Computed values

a mean-field microkinetic model on RPBE//rev-vdW-DF2 (worse than guessing on published processes) gives MoSi2 deposited by thermal ALD (MoCl5 pulse, then SiCl4 pulse, then H2 pulse) on Mo/Si-terminated tetragonal MoSi2(110) (doses: 10 Pa for 2 s then 100 Pa for 10 s then 100 Pa for 10 s, with 5 s purges) (remark: this model missed its lab check; etching; that may be false, as this functional puts deposition too far uphill; the amount may depend on the film's assumed reach; etching may be this functional's error) a net areal density of Mo atoms added per cycle at 400 °C of -3.2 atoms/nm² and a net areal density of Si atoms added per cycle at 400 °C of -6.4 atoms/nm². a mean-field microkinetic model on r²SCAN+rVV10//rev-vdW-DF2 (worse than guessing on published processes) predicts that thermal ALD of Mo on Mo(111) using MoO2(acac)2 followed by SiH4 (doses: 10 Pa for 2 s then 100 Pa for 10 s, with 5 s purges, acac: acetylacetonate) (remark: this model missed its lab check; the precursor already loosens a ligand as it lands; the model has no sink for the precursor's carbon, so any that stays limits growth; no growth of Mo, with solid SiO2 favoured; that may be false, as this functional puts deposition too far uphill) has a net areal density of Mo atoms added per cycle at 100 °C of 0.00 atoms/nm², a net areal density of Mo atoms added per cycle at 200 °C of 0.00 atoms/nm² and a net areal density of Mo atoms added per cycle at 300 °C of 0.012 atoms/nm².